Simulation summary

With ωB97X-D3(BJ), we obtain for gaseous AlMe3(SMe2)⁺ (doublet, cation of: (dimethyl sulfide)trimethylaluminium) a θ_max(C–Al–S) of 109 °.